Calculations on an O atom (of a hydroxyl; neighbours Zn at 2.01 Å (which has 4 O), Zn at 2.06 Å (3 O), Zn at 2.08 Å (5 O); H at 1.025 Å; 1.03 Å from the defect) at interstitial H (charge -1; as a hydroxyl; nearest metals Zn at 2.3 Å, Zn at 2.5 Å, Zn at 2.5 Å, Zn at 2.6 Å and Zn at 2.9 Å) in amorphous In-Ga-Zn oxide (In:Ga:Zn = 1:1:4) with LAK ΔSCF on r²SCAN geometries (remark: a learned potential made the glass; metals trap two of the electrons, and in HSE06 such forms are almost never as stable as charge +1; includes a lasting rearrangement of the glass; without the cell's charged background, about 0.2 eV higher per unit of positive charge) yield a core-level O 1s binding-energy shift (relative to its element's mean in the defect-free film) of 1.07 eV. With PBEsol ΔSCF on r²SCAN geometries, we obtain for Cr_La in hexagonal La₂O₃ (space group No. 164) (charge +3, atom: O with 1 Cr at 1.65 Å and 3 La at 2.76 to 3.23 Å, 1.6 Å from the defect) (remark: such values missed their lab check; less sure, as charge may have moved towards the hole) a core-level O 1s binding-energy shift (relative to the same site in the perfect crystal) of 2.30 eV and a core-level O 1s binding-energy shift (relative to the mean over O's sites in the perfect crystal) of 2.43 eV.